DFT results

We ran DD-RSH-CAM with spin-orbit coupling on SrCdO2 [R-3m] and found that its calculated energy by which the lowest direct gap exceeds the band gap with the DD-RSH-CAM functional is 0.46 eV.

We ran DD-RSH-CAM with spin-orbit coupling on Bi2HgSe2Cl4 [C2/m, monoclinic] and found that its calculated energy by which the lowest direct gap exceeds the band gap with the DD-RSH-CAM functional is 0.21 eV.

We ran DD-RSH-CAM with spin-orbit coupling on Na5SbS4I2 [Amm2, orthorhombic] and found that its calculated energy by which the lowest direct gap exceeds the band gap with the DD-RSH-CAM functional is 0.16 eV.

We ran DD-RSH-CAM with spin-orbit coupling on Na2Ca3AuSb3 [Amm2, orthorhombic] and found that its calculated energy by which the lowest direct gap exceeds the band gap with the DD-RSH-CAM functional is 0.00 eV.

When BaHI [P4/nmm, tetragonal] is calculated with DD-RSH-CAM with spin-orbit coupling, the calculated energy by which the lowest direct gap exceeds the band gap with the DD-RSH-CAM functional is 0.00 eV.

When BaSn2S3 [Cm, monoclinic] is calculated with DD-RSH-CAM with spin-orbit coupling, the calculated energy by which the lowest direct gap exceeds the band gap with the DD-RSH-CAM functional is 0.00 eV.

We ran DD-RSH-CAM with spin-orbit coupling on BiSBr [Pnma, orthorhombic] and found that its calculated energy by which the lowest direct gap exceeds the band gap with the DD-RSH-CAM functional is 0.09 eV.

We ran DD-RSH-CAM with spin-orbit coupling on SnAs2S [Pmn2_1, orthorhombic] and found that its calculated energy by which the lowest direct gap exceeds the band gap with the DD-RSH-CAM functional is 0.17 eV.